First-principles data

## tetragonal Ni12Fe3Mn [P4/mmm]
GGA-PBEsol results
length of lattice vector a: 3.495 angstrom
cell length c: 13.97 angstrom

## orthorhombic VOCl (vanadium oxymonochloride) [Pmmn], Co substituting for vanadium, 12.5% Co
rev-vdW-DF2 results
length of lattice vector a: 3.317 angstrom
length of lattice vector b: 3.760 angstrom
cell length c: 7.728 angstrom
average of the 6 shortest interatomic distances from the doping site: 2.230 angstrom
ΔV/V (per-atom volumes): -0.761 %